First-principles data

Within HISS + one-dimensional multiphonon theory with HSE06 coupling, B on Si's site in 4H-SiC (P63mc) (on the hexagonal site of Si, net spin 1 μB at charge 0 and 0 μB at charge -1) (remark: the carrier changes its orbital on the way; such values missed their lab check badly, and real capture can be far faster) is found to have a direct multiphonon capture cross-section at 300 K (electron capture at charge 0) of 2.3e-23 cm².

A C atom (bonded to 2 H and 2 C; one of 2 alike) of intact adsorbed BuSH on p(2×2)-O/Ir(111) (0.25 ML, fcc hollow) (coverage 0.98 per nm²) was studied in r2SCAN ΔSCF on r2SCAN+rVV10 geometries (remark: not checked against measurements), where its initial-state part of the C 1s shift (relative to C bonded to 2 H and 2 C in gaseous BuSH, 1.52 and 1.53 Å from its heavy neighbours, after adding the adsorbate-free surface's work function) equals 0.91 eV.

CHC on Mo(111) was studied in r2SCAN+rVV10//rev-vdW-DF2 (remark: the same calculation in rev-vdW-DF2 missed its lab check), where its formation energy (against CH4(g) and H2(g)) equals 1.42 eV.

electron-impact cracking of SiF₂I gas to SiF₂⁺ + I + 2e⁻ was studied in CCSD(T)//ωB97X-D3(BJ) (remark: not checked against measurements), where its thermochemical threshold energy at 0 K equals 11.83 eV.

Within a collision-limit estimate on CCSD(T)//PBE0-D3(BJ), the gas-phase reaction SbMe2(vinyl) → SbMe2 + vinyl (remark: not checked against measurements) is found to have a log10 of an upper bound on the high-pressure rate constant in s⁻¹ (200 °C) of -12.2, a log10 of an upper bound on the high-pressure rate constant in s⁻¹ (300 °C) of -6.8 and a log10 of an upper bound on the high-pressure rate constant in s⁻¹ (400 °C) of -3.0.

Within HSE06-D3//r2SCAN+rVV10, Al(OEt)3 adsorbed on hydroxylated α-Al2O3(0001), with 15.3 bridging OH per nm² (coverage 0.73 per nm², intact) (remark: not checked against measurements; counts from the monomer, though the vapour can be largely dimers) is found to have an adsorption energy (negative if bound) of -3.00 eV.

Within scalar-relativistic ωB97M-V, an isolated neutral Si–Cl atom pair (lowest electronic state found, head-on collision, by centre-of-mass energy) (remark: not checked against measurements) is found to have a distance of closest approach (at 1000 eV) of 0.4221 Å and a distance of closest approach (at 3000 eV) of 0.2564 Å.

fluorite-type CoSi₂ was studied in TASK (remark: not checked against measurements), where its product ρλ of resistivity and mean free path (constant mean free path) equals 9.36 ×10⁻¹⁶ Ω m².

Within r2SCAN+rVV10, wurtzite GaN with Si on 18.8% of the cation sites and compensating vacancies on 6.25% of the cation sites (stress-free, one quasi-random Ga36Si9N48 cell, uniform polarization reversal through the layered hexagonal structure) (remark: not checked against measurements) is found to have a switching barrier of 423.4 meV per formula unit, an energy of the reversed state relative to the start, with the dopants left in place of 9.8 meV per formula unit and a spontaneous polarization (half the charge switched along c) of 139.1 μC/cm².

a layer of NH₂ adsorbed on the nitrogen-terminated (101̄1) face of epsilon-TaN (1.12 nm² cell) was studied in rev-vdW-DF2 (remark: not checked against measurements; lies above a mixture of thinner and denser layers in rev-vdW-DF2), where its mean formation energy per adsorbate (5.4 per nm², against NH3(g) and H2(g)) equals -1.59 eV.

the C–H activation step 1,3-CHD(ad) → c-CH₂CHCHCHCHCH(ad) + H(ad) on ruthenium (0001) (chd: 1,3-cyclohexadiene) was studied in RPBE//rev-vdW-DF2 (remark: not checked against measurements), where its reaction energy (each species adsorbed separately) equals -0.64 eV.

Within rev-vdW-DF2, N/Ti-terminated TiN(100) with adsorbed Ti(NH₂)Br₂ is found to have a net Bader charge on the adsorbate of -0.23 e, a work function change on adsorption (one adsorbate per 1.07 nm²) of 0.43 eV and a highest harmonic wavenumber of the adsorbate of 3430 cm-1.

Within r2SCAN, scandium-doped wurtzite GaN (25% of cation sites) ((0001) film at -2% biaxial strain, one quasi-random Ga36Sc12N48 cell) (remark: the same calculation in r2SCAN+rVV10 missed its lab check) is found to have an optical permittivity perpendicular to c of 5.58 and an optical permittivity along c of 5.81.

Within r2SCAN+rVV10, Si_Se in free-standing monolayer 2H-WSe₂ (remark: a lower bound, as the guest's own compounds aren't counted; not checked against measurements) is found to have a formation energy when neutral (W-rich, with Si from diamond-structure Si) of 2.35 eV and a formation energy when neutral (Se-rich, with Si from diamond-structure Si) of 3.16 eV.

A Ti interstitial defect in zinc-blende BP (with the pure elements as reservoirs) was studied in r2SCAN with HSE06 band edges (remark: a lower state may be missing; not checked against measurements), where its formation energy with Fermi level in mid gap equals 4.35 eV and its most stable charge with Fermi level in mid gap equals 1 e.

the reaction Rh(MeCp)* → Rh* + (MeCp)* on Rh(111) was studied in rev-vdW-DF2 (remark: this method missed its lab check; DFT didn't follow the whole path), where its activation barrier from the adsorbed reactant equals 0.97 eV.

Within r2SCAN+rVV10, the reaction Si-CH3 + H2 → Si-H + CH4 of one molecule with one Si-CH3 bond in Si₃₆N₂₂C₂₈H₅₄ model of a-SiCN:H at 39 at% H (at one 1.88 Å bond picked as typical, with the attacked Si bonded to 4 C, and the leaving C to 3 H and 1 Si at angles of 107°, 113° and 115° to the bond) (remark: this method missed its lab check on reaction energies; the glass is a bond-switching model) is found to have a reaction energy (from the free gas and the empty glass, with the by-product removed to the gas, negative if favourable) of -0.19 eV.

An In atom (bonded to 5 O; to 6 O without the defect; 2.58 Å from the defect) at an O vacancy holding one H (charge +1; as H on metal; the missing O was bonded to 2 In, 1 Ga and 1 Zn; nearest metals Ga at 1.6 Å, Zn at 2.0 Å, In at 2.2 Å, In at 2.6 Å and Zn at 3.3 Å) in a-InGaZnO₄ obtained at a quenching rate of 3 K ps⁻¹ was studied in HSE06 on r2SCAN geometries (remark: such values missed their lab check, which had only other elements; a learned potential made the glass), where its quadrupole coupling C_Q of ¹¹⁵In equals -279 MHz.

the gas-phase protolysis ScCl3 + HI → ScCl2I + HCl was studied in ωB97X-D3(BJ), where its Sc-I distance (new bond in the first product) equals 2.61 Å, its Sc-I Mayer bond order (new bond in the first product) equals 1.16, its Hirshfeld charge on the Sc in the first product equals 0.62 e, its H-Cl distance (new bond in the second product) equals 1.28 Å and its H-Cl Mayer bond order (new bond in the second product) equals 0.99.

Within PBEsol, randomly placed P atoms on Si sites in NiSi (Pnma) (6.2 per 100 lattice sites, or 12% of the Si sites) is found to have a root-mean-square displacement of the atoms from their lattice sites of 0.04 Å and a largest principal strain against the perfect crystal at equal volume (in any cell, uncertain by up to 2 points) of 1.5 %.

magnesium-doped Hf₀.₅Zr₀.₅O₂ in the polar Pca2_1 phase, Mg on 3.12% of cation sites with compensating V_O on 1.56% of O sites (stress-free, one quasi-random Zr16Hf15MgO63 cell, lowest unconstrained path found for polarization reversal in 32 formula units) was studied in r2SCAN+rVV10, where its volume per cation site (at the transition state) equals 33.42 Å³ and its calculated band gap (at the transition state) equals 4.52 eV.

Within RPBE, coherently strained Ag on Au(100) (remark: the same calculation in r2SCAN+rVV10 missed its lab check on wetting) is found to have an energy per atom to add monolayer 1 from the unstrained bulk metal (negative if it wets) of -0.06 eV, an energy per atom to add monolayer 2 from the unstrained bulk metal of -0.03 eV, an energy per atom to add monolayer 3 from the unstrained bulk metal of 0.01 eV, a change in surface energy from the first monolayer, against the bulk metal of -0.11 J/m², a binding energy per atom of the first monolayer against free atoms (positive if bound) of 2.08 eV and an energy per atom to bury the first monolayer under the substrate's top layer of -0.12 eV.

C-site Ru in Ta₂AlC (P6₃/mmc, No. 194) was studied in optB86b-vdW on r2SCAN geometries (remark: not checked against measurements), where its solution energy (against bulk Ru and diamond) equals 7.05 eV.

WZ-ZnO(101̄0) (clean surface + 8.9 H_ads per nm²) (1.34 nm² cell) was studied in r2SCAN+rVV10, where its mean Bader charge before the modification (surface O bonded to 1 H of the added atoms) equals -1.24 e, its mean Bader charge after the modification (surface O bonded to 1 H of the added atoms) equals -1.26 e, its mean length of the intact back bonds to Zn before the modification (surface O bonded to 1 H of the added atoms) equals 1.885 Å and its mean length of the intact back bonds to Zn after the modification (surface O bonded to 1 H of the added atoms) equals 2.043 Å.

An O atom (bonded to 3 In and 1 Zn; 2.87 Å from the defect) at interstitial H (charge -1; as a hydroxyl; nearest metals In at 2.5 Å, Zn at 2.6 Å, In at 2.7 Å, In at 2.9 Å and In at 2.9 Å) in amorphous indium-zinc oxide (2:1 In:Zn) was studied in LAK on r2SCAN geometries (remark: such values missed their lab check; a learned potential made the glass; it may ionize in a larger cell; metals trap two of the electrons, and in HSE06 such forms are almost never as stable as charge +1; includes a lasting rearrangement of the glass; the sign means little, as η is near 1), where its quadrupole coupling C_Q of ¹⁷O equals 1.86 MHz.

Within rev-vdW-DF2//r2SCAN+rVV10, the ligand transfer F* + BCl3 → Cl* + BFCl2, which hands Cl to a top Ca atom (originally bonded to 7 F) on CaF₂ (111) surface (1.52 nm² cell) (remark: not checked against measurements) is found to have an adsorption energy before reaction (negative if bound) of -1.06 eV, a reaction energy (from the separated reactants to the separated products) of -0.66 eV, a reaction energy (from the separated reactants to the adsorbed products, before desorption) of -0.90 eV and a desorption energy of the gaseous product of 0.24 eV.

Within r2SCAN+rVV10//rev-vdW-DF2, the loss of one O atom from adsorbed WOBr₂ to the W(110) surface, leaving WBr₂* and O* (remark: the same calculation in rev-vdW-DF2 missed its lab check) is found to have an activation barrier from the adsorbed reactant of 0.26 eV.

Within HSE06 on r2SCAN geometries, an H atom (of a hydroxyl; nearest O at 0.979 and 1.86 Å; its O has Ga at 2.00 Å (which has 4 O), In at 2.05 Å (6 O)) at interstitial H (charge -1; as a hydroxyl; nearest metals Ga at 2.5 Å, In at 2.6 Å, Ga at 2.7 Å, Ga at 3.0 Å and Ga at 3.1 Å) in amorphous In-Ga oxide (In:Ga = 1:5) (remark: such values missed their lab check, which had only other elements; a learned potential made the glass; metals trap two of the electrons, and in HSE06 such forms are almost never as stable as charge +1) is found to have a quadrupole coupling C_Q of ²H of 0.249 MHz and a field-gradient asymmetry η of 0.06.

Within r2SCAN+rVV10, a single CH₄ molecule on a suspended graphene membrane with a nanopore left by one missing six-membered ring and 6 nitrogen atoms replacing the rim carbons (remark: the molecule can also react with the sheet) is found to have a zero-point correction to the energy relative to the free gas (at the transition state for passing through) of 0.100 eV.

Within TASK, a regular Ge-Ge bond near the interface of GeO2 on Ge(001) (1.1 Å into the Ge from interface 1, at a site bonded to 3 Ge + 1 O) (remark: one site in one model; shallow levels aren't counted) is found to have a stable charge across the gap of Ge of 0.00 e.

Within ωB97M-V without VV10//ωB97X-D3(BJ), gaseous Mo(C2H4)(CO)2 (name: dicarbonyl(ethylene)molybdenum) is found to have a dipole moment of 5.32 D.

Al-site Ru in YAl₃N₄ (Cm, No. 8) (an ordered alloy, on the 2a site with 4 N neighbours at a mean 1.95 Å) was studied in DD-RSH-CAM (remark: a further charge may be stable), where its highest stable charge equals 3 e and its lowest stable charge equals -2 e.